Cu$_8$Bi$_4$O$_4$S$_7$ [P2/m] by r²SCAN+rVV10 → net magnetization 0.00 Bohr magnetons per atom
Mn2Rh2Sb [P-3m1] by DFT (r2SCAN) → net magnetization 0.00 Bohr magnetons per atom
Na$_2$Ti$_2$SbO$_{15}$P$_3$ [P$\bar{1}$] by DFT (r2SCAN) → net magnetization 0.00 Bohr magnetons per atom
ordered In$_{0.5}$Al$_{1.5}$Te$_3$ [P3$_1$] by DFT (r2SCAN) → net magnetization 0.00 Bohr magnetons per atom